First-principles data

crystal  space group  system  functional  remark  result
zincblende gallium antimonide  -  gallium self-interstitial  a hydrogen-like model (on r2SCAN+rVV10's band mass)  a hydrogen-like estimate  donor level below the CBM (DD-RSH-CAM) 0.00 eV; deepest defect level from the nearest band edge (DD-RSH-CAM) 0.00 eV
MnLiSi2O6  P-1  -  r2SCAN+U  -  surface V_O formation energy 4.53 eV
Si7C  P-43m  -  B3LYP  -  average volume per atom 17.7 Å³ per atom
CrSnP2O8  P21/m  -  r2SCAN+U  -  density ρ 4.04 g/cm³; decomposition energy (negative if stable) 95 meV per atom
GaZr3C2  P63/mmc  single molybdenum impurity atom  PBEsol  -  E_sol(Mo_Zr) -0.06 eV; enthalpy of solution of Mo substituting for Zr at the solubility limit 0.05 eV; volume change per Mo atom substituting for Zr -8.8 Å3
Al2SiTe  I-42d  (101) surface plane  r2SCAN+rVV10  may be polar  surface formation energy 0.94 J/m²
Au4Cr  I4/m  (121) surface plane  r2SCAN+rVV10  -  electron work function 5.04 eV
Sc5Se4  I4/m  (110) surface  r2SCAN  -  surface formation energy 0.51 J/m²
Bi16YSr7O48  P-31m  -  HSE06  -  theoretical band gap Eg 0.00 eV
Sn3SrSe4  Pm-3m  -  r2SCAN+rVV10  -  ΔHf -0.92 eV per atom
Lu12Y11MoO48  Cm  -  HSEsol  the magnetic order is undecided  max. atomic moment 0.41 Bohr magnetons; saturation magnetization 0.01 T
barium orthostannate (Ba2SnO4)  P4/mmm  -  r2SCAN  -  elastic shear modulus 63 GPa; modulus of elasticity in tension 159 GPa